Computed values

Calculations on kesterite-type ZnCu2SiSe4 (at 300 kelvin) with r2SCAN meta-GGA yield a median mean free path Λ of thermal energy carriers of 140 nm, a κ-weighted median phonon speed of 2.4 km s⁻¹ and a κ-weighted median phonon relaxation time of 45 ps.
Calculations on AlGaBaS4 (space group P4/nbm) (at 600 kelvin) with r²SCAN+rVV10 yield a 100 × F_cubic/F_harmonic at classical thermal displacements of 24, a percent of heat-carrying phonon scattering due to four-phonon processes of 12 and a Wigner coherence term as a percentage of total κL of 7.
Calculations on ZrCrAgS4 (space group P2/m) with r2SCAN meta-GGA yield an Ag-projected mean phonon frequency of 64 cm⁻¹, a Cr-projected mean phonon frequency of 209 cm⁻¹, a Zr-projected mean phonon frequency of 148 cm⁻¹ and a S-projected mean phonon frequency of 247 cm⁻¹.
Calculations on AlAs3O9 (space group Cc) with r2SCAN meta-GGA yield a static εr of 6.8.
With r2SCAN meta-GGA, we obtain for ZnCu6O8 (space group Fm-3m) a magnetic moment of 0.13 Bohr magnetons per atom.
Calculations on BaSnP2O8 (space group P-3) with r2SCAN meta-GGA yield a mean force-constant self-term for Ba of 67 N/m, a mean force-constant self-term for Sn of 467 N/m, a mean force-constant self-term for P of 1022 N/m and a mean force-constant self-term for O of 349 N/m.
Calculations on Ba(PF6)2 (space group P1) with r²SCAN and r²SCAN+rVV10 yield a high-frequency dielectric constant of 1.95, a phonon contribution to the static permittivity of 2.63, a n of 1.40, a birefringence of 0.015, a below-bandgap Fresnel reflectance of 0.027 and an optical polarizability of 11.4 Å³ per formula unit.
With r2SCAN meta-GGA, we obtain for ordered Ge0.25Si0.75 (space group P-4m2) a phonon-induced slope of Eg(T) at 300 K without thermal expansion of -0.22 meV/K, a zero-point vibrational correction to the bandgap without lattice expansion of -53 meV and an electron-phonon renormalization of the band gap at 300 K (fixed lattice) of -93 meV.
With r2SCAN meta-GGA, we obtain for TlFr2F3 (space group Cmcm) a r.m.s. amplitude of vibration of francium parallel to the a axis at 298 K of 0.151 angstrom, a r.m.s. amplitude of vibration of francium parallel to the b axis at 298 K of 0.155 angstrom, a Fr c-axis RMS displacement at 298 K of 0.160 angstrom, a r.m.s. amplitude of vibration of thallium parallel to the a axis at 298 K of 0.154 angstrom, a r.m.s. amplitude of vibration of thallium parallel to the b axis at 298 K of 0.139 angstrom and a Tl c-axis RMS displacement at 298 K of 0.160 angstrom.
Calculations on Cs5Nb2S4Cl9 (space group Immm) with r²SCAN + SOC yield a Seebeck coefficient at zero doping and T = 900 K of 317 μV/K.
Calculations on BaTi4O9 (space group Pmmn) with r2SCAN meta-GGA yield a mean force-constant self-term for Ba of 55 N/m, a mean force-constant self-term for Ti of 373 N/m and a mean force-constant self-term for O of 210 N/m.
Calculations on Al2Cu2Te3S (space group C2) (at 300 kelvin) with r²SCAN+rVV10 yield a median mean free path Λ of thermal energy carriers of 180 nm, a κ-weighted median phonon speed of 2.2 km s⁻¹ and a κ-weighted median phonon relaxation time of 75 ps.